First-principles data

With r2SCAN+rVV10, we obtain for SrSn₃Te₄ [#221] an E_f of -0.70 eV atom⁻¹.

With OFR2, we obtain for Ni₃Cu₅ [#65] an E_f of 0.04 eV atom⁻¹.

Calculations on Ba₁₀Bi₄O₃ [#139] with r2SCAN+rVV10 yield an E_f of -1.74 eV atom⁻¹.

Calculations on LiPbInO₄ [#74] with DFT-HSE06 yield an E_f of -1.35 eV atom⁻¹.

Calculations on gamma-MoC with r2SCAN+rVV10 yield an E_f of -0.19 eV atom⁻¹. Experimentally, it has a formation enthalpy of -8.4 kJ/mol (simple hexagonal, 298 K).

With DFT-r2SCAN, we obtain for Sc₂TlS [#166] an E_f of -1.26 eV atom⁻¹.

With r2SCAN+rVV10, we obtain for Al₂CO [#33] an E_f of -1.45 eV atom⁻¹.

With DFT-r2SCAN, we obtain for ErFe5Al7 [Imm2] an E_f of -0.36 eV atom⁻¹.

With DFT-r2SCAN, we obtain for Ba6Ti7Ta9O42 [P3] an E_f of -3.31 eV atom⁻¹.

Calculations on K₂SnS₃ [#2] with DFT-r2SCAN yield an E_f of -1.10 eV atom⁻¹.

Calculations on Ca2Cu7 [R-3m] with DFT-r2SCAN yield an E_f of -0.11 eV atom⁻¹.

With DFT-r2SCAN, we obtain for CrTi₃S₆ [#148] an E_f of -1.49 eV atom⁻¹.

With DFT-r2SCAN, we obtain for CaMnO₂ [#166] an E_f of -2.52 eV atom⁻¹.

Calculations on Th₃IrSe₂ [#71] with DFT-r2SCAN yield an E_f of -1.58 eV atom⁻¹.

Calculations on Sr2MgOsO6 [I4/m] with DFT-HSE06 yield an E_f of -2.24 eV atom⁻¹.

With r2SCAN+rVV10, we obtain for skippenite (Bi₂TeSe₂) an E_f of -0.35 eV atom⁻¹. Experiment gives it a formation enthalpy of -128 kJ/mol.

With DFT-r2SCAN, we obtain for CaCoC [#131] an E_f of 0.08 eV atom⁻¹.

With r2SCAN0, we obtain for R-Nb2O5 [C2/m] an E_f of -2.92 eV atom⁻¹. As measured, Nb2O5 (monoclinic) has a formation enthalpy of -1897 kJ/mol (298 K).

Calculations on Ni₃AlO₆ [#11] with DFT-r2SCAN yield an E_f of -1.54 eV atom⁻¹.

Calculations on Mn2GeO6 [P-31m] with DFT-r2SCAN yield an E_f of -1.87 eV atom⁻¹.

Calculations on CuInTeS [#9] with DFT-r2SCAN yield an E_f of -0.48 eV atom⁻¹.

Calculations on InRuO4 [P2/c] with DFT-r2SCAN yield an E_f of -1.37 eV atom⁻¹.

With DFT-r2SCAN, we obtain for Cr₄GeS₈ [#216] an E_f of -0.89 eV atom⁻¹.

Calculations on SrCaPd [P21/c] with DFT-r2SCAN yield an E_f of -0.48 eV atom⁻¹.

With r2SCAN+U, we obtain for CsCuO [#63] an E_f of -1.13 eV atom⁻¹.

With optB86b-vdW, we obtain for half-Heusler ZrPtSn an E_f of -1.02 eV atom⁻¹.

With DFT-r2SCAN, we obtain for Ba₂HfO₄ [#139] an E_f of -3.44 eV atom⁻¹.

Calculations on BaLa₂O₄ [#227] with DFT-HSE06 yield an E_f of -3.25 eV atom⁻¹.

With DFT-r2SCAN, we obtain for Hg2PbSiP4 [I-4] an E_f of 0.03 eV atom⁻¹.

With DFT-HSE06, we obtain for Cs₃Na₂Cl₅ [#71] an E_f of -2.00 eV atom⁻¹.

Calculations on PaAs₂ [#129] with DFT-r2SCAN yield an E_f of -1.06 eV atom⁻¹.

With DFT-PBEsol, we obtain for TiTaSe [#129] an E_f of -0.79 eV atom⁻¹.